{"compound": "clean (10-10)-oriented slab of wurtzite ZnO", "system": "ligand transfer O* + NbCl5 → O-NbCl4* + Cl*, which hands Cl to a top Zn atom (originally bonded to 3 O), 1.34 nm^2 surface supercell", "method": "transition-state theory on ωB97M-V//r2SCAN+rVV10", "remark": "not checked against measurements; a higher saddle may lie on the way", "log10 k (k in s⁻¹) at 150 °C, starting from the adsorbed state": 10.9, "log10 k (k in s⁻¹) at 250 °C, starting from the adsorbed state": 11.3, "log10 k (k in s⁻¹) at 350 °C, starting from the adsorbed state": 11.6}
{"compound": "rock salt YBi", "space_group": "No. 225", "system": "r2SCAN-relaxed structure", "method": "LAK + Boltzmann transport with a constant relaxation time", "remark": "the same calculation in r2SCAN missed its lab check on Hall coefficients for a constant mean free path; without dispersion, so weakly bound layers or chains may lie too far apart; the mean Hall coefficient's sign depends on the scattering that is assumed", "weak-field ordinary Hall coefficient at 295 K [×10⁻¹⁰ m³/C]": 11.8}
{"compound": "ligand substitution [Co(H2O)6]²⁺ + C2H3N4⁻ ⇄ [Co(C2H3N4)(H2O)5]⁺ + H2O in aqueous medium", "system": "ligand, in any protonation state: 3-amino-1,2,4-triazole", "method": "r2SCAN-D4/SMD//B3LYP-D4 with 12 explicit outer waters", "remark": "the same calculation in ωB97M-V/SMD missed its lab check; the method's mean absolute error on like measurements is 1.9 log units", "binding constant expressed as log10 K at 25 °C": 8.5}
{"compound": "the Σ19 (116)[1-10] symmetric tilt grain boundary in CsCl-type RhAl", "method": "LAK + Landauer transport", "remark": "the same calculation in r2SCAN missed its lab check on pure metals' clean boundaries", "AR [fΩ m²]": 2.56, "electron reflection coefficient R (mean) [%]": 53.2, "area-normalized Landauer conductance [×10¹⁵ S/m²]": 0.2078}
{"compound": "the reaction PF2* → PF* + F* on Co/Si-terminated CoSi(100)", "method": "RPBE//rev-vdW-DF2", "activation energy from the adsorbed reactant [eV]": 0.39}
{"compound": "non-crystalline In-Zn oxide of metal composition In:Zn = 1:2", "system": "O atom (bonded to 2 In and 2 Zn; 3.21 Å from the defect) (the higher in coupling of 2 such) at an O vacancy holding one H (charge -1; as H on metal; the missing O was bonded to 4 In; nearest metals In at 1.9 Å, In at 2.2 Å, In at 2.3 Å, In at 2.7 Å and Zn at 2.9 Å)", "method": "r2SCAN meta-GGA", "remark": "such values missed their lab check; a learned potential made the glass; it may ionize in a larger cell; metals trap two of the electrons, and in HSE06 such forms are almost never as stable as charge +1", "¹⁷O C_Q [MHz]": 3.32, "electric field gradient asymmetry parameter": 0.31}
{"compound": "amorphous mixed oxide of indium, gallium and zinc in the atomic proportions 3:1:2", "system": "O atom (bonded to 2 In and 1 Ga at 1.86 to 2.13 Å), defect-free, melt-quenched sample 5", "method": "LAK on r2SCAN geometries", "remark": "such values missed their lab check; a learned potential made the glass", "¹⁷O C_Q [MHz]": 4.18}
{"compound": "non-crystalline Ga-Zn oxide of metal composition Ga:Zn = 2:1", "system": "O atom (bonded to 2 Ga and 1 Zn; 3.17 Å from the defect) at an O vacancy (charge 0; the missing O was bonded to 2 Ga and 2 Zn; nearest metals Ga at 1.4 Å, Ga at 1.6 Å, Zn at 2.1 Å, Zn at 2.6 Å and Ga at 3.4 Å)", "method": "r2SCAN meta-GGA", "remark": "such values missed their lab check; a learned potential made the glass", "¹⁷O C_Q [MHz]": 5.21, "electric field gradient asymmetry parameter": 0.24}
{"compound": "gas-phase reaction e + AuF3 → AuF2 + F⁺ + 2e", "method": "B2GP-PLYP-D3(BJ)//ωB97X-D3(BJ)", "remark": "not checked against measurements; an electronic state is unsure", "thermochemical threshold at 0 K [eV]": 19.12}
{"compound": "Be:Hf0.5Zr0.5O2 in the antipolar Pbca phase, 9.38 cation% Be, with compensating V_O on 4.69% of O sites", "system": "fully relaxed, single Zr15Hf14Be3O61 SQS", "method": "r2SCAN+rVV10", "O effective coordination number": 3.0, "mean bond length around O [angstrom]": 2.047}
{"compound": "Nb(CH2)(CH3)2Cl2 adsorbed on Si-terminated NbSi2(10-12)", "method": "optB88-vdW//rev-vdW-DF2", "remark": "the same calculation in rev-vdW-DF2 missed its lab check; a bond is so stretched that an adsorbate may be little more than its pieces; some starts fell apart, so it may be short-lived", "formation energy w.r.t. Nb(s) + CH4(g) + HCl(g) + H2(g) [eV]": -0.86}
{"compound": "gas-phase dissociation ZnH(OiPr)⁻ → ZnH + OiPr⁻", "method": "ωB97M-V//ωB97X-D3(BJ)", "remark": "not checked against measurements; the ion is at best metastable", "D(0 K) [eV]": 1.96}